| compound | symmetry | functional | result |
|---|---|---|---|
| TiIrP | P-62m, No. 189 | HSE06 | theoretical band gap E_g 0.0 eV |
| CaY2Ni2Si4 | Cmcm, No. 63 | r²SCAN | formation enthalpy -0.8 eV atom⁻¹ |
| Ba3Rh5In | R-3m, No. 166 | r²SCAN | theoretical band gap E_g 0.0 eV |
| LaLuSe3 | Pnma, No. 62 | r2SCAN+rVV10 | crystallographic density D_x 7.04 g/cm^3; energy relative to competing phases 30 meV/atom; cohesive energy 5.60 eV atom⁻¹ |
| Bi2TeO6 | P21/c, No. 14 | HSE06 | theoretical band gap E_g 3.0 eV |
| CaPt2In | Cmc21, No. 36 | r²SCAN | atomic volume 20 Å3/atom |
| KVO(SO4)2 | P212121, No. 19 | r²SCAN | crystallographic density D_x 2.78 g/cm^3; energy relative to competing phases -19 meV/atom; cohesive energy 4.70 eV atom⁻¹ |
| LaCuTiO4 | Cmme | HSE06 | theoretical minimum vertical gap between the valence and conduction bands 2.08 eV |